DFT results

Crystal  Space group  Method  Formation enthalpy [eV/atom]
triclinic BAlSbAs  P1  DFT (PBEsol)  0.14
monoclinic Ta2NbWSe8  P2/m  DFT (PBE)  -0.49